Calculated properties

SiClF* → SiCl* + F* on the Si-terminated NbSi2(10-12) surface was studied in RPBE//rev-vdW-DF2 (remark: the surface itself rearranges), where its forward activation barrier from the adsorbed reactant equals 0.61 eV. Within r²SCAN+rVV10//rev-vdW-DF2, the surface reaction SiBrI(a) → SiI(a) + Br(a) on the Si termination of hexagonal MoSi2(10-11) (remark: the same calculation in rev-vdW-DF2 missed its lab check; the surface itself rearranges) is found to have a forward activation barrier from the adsorbed reactant of 0.26 eV. the reaction Hf(NH)Cl* → HfNCl* + H* on Hf/N-terminated HfN(100) was studied in rev-vdW-DF2 (remark: this method missed its lab check; the program warned about an electronic state; the barrier may be too low, as DFT didn't follow the whole path), where its forward activation barrier from the adsorbed reactant equals 1.14 eV. Within rev-vdW-DF2, loss of one H atom from adsorbed CH3CCHCCH3 to the surface, forming CH3CCHCCH2* and H*, on Al-terminated CuAl2(001) (θ phase) (remark: this method missed its lab check) is found to have a forward activation barrier from the adsorbed reactant of 1.14 eV. Within r²SCAN+rVV10//rev-vdW-DF2, the elementary step WF5* + * → WF4* + F* on W(110) (remark: the same calculation in rev-vdW-DF2 missed its lab check; the saddle is mainly another motion than the bond's breaking) is found to have a forward activation barrier from the adsorbed reactant of 0.28 eV. Within RPBE//rev-vdW-DF2, the reaction cyclo[CH2CH2CH2CH2CH2]* → cyclo[CH2CH2CH2CH2CH]* + H* on Al/Sc-terminated Al3Sc(111) (remark: the reactant is unbound in this method, so this means little) is found to have a forward activation barrier from the adsorbed reactant of 1.50 eV. the elementary step CHCH2CCCHCHC* + * → CHCHCCCHCHC* + H* on Ir(211) was studied in RPBE//rev-vdW-DF2, where its forward activation barrier from the adsorbed reactant equals 0.73 eV. Within optB88-vdW//rev-vdW-DF2, HBr_ads → Br_ads + H_ads on the (111) surface of molybdenum (remark: the same calculation in rev-vdW-DF2 missed its lab check; the saddle is mainly another motion than the bond's breaking) is found to have a forward activation barrier from the adsorbed reactant of 0.05 eV and an apparent activation barrier, referenced to the gas-phase reactant of -0.43 eV. the reaction TiCl3* → TiCl2* + Cl* on Si-terminated C54-TiSi2(111) precovered with 13.2 Si per nm² (1.36 nm² cell) was studied in RPBE//rev-vdW-DF2 (remark: the search may have missed a lower arrangement of the layer), where its forward activation barrier from the adsorbed reactant equals 1.19 eV. Within RPBE//rev-vdW-DF2, F atom transfer from adsorbed SiClF to the Si-terminated (112) surface of tetragonal WSi2, leaving SiCl* is found to have a forward activation barrier from the adsorbed reactant of 0.77 eV. Within RPBE//rev-vdW-DF2, CHC* → C2* + H* on the Al-terminated Al3Ta(110) surface is found to have a forward activation barrier from the adsorbed reactant of 1.05 eV. Mo(NH)Cl* dissociation to Mo(NH)* and Cl* on the Mo/N termination of β-Mo2N(001) was studied in rev-vdW-DF2 (remark: this method missed its lab check), where its forward activation barrier from the adsorbed reactant equals 0.97 eV.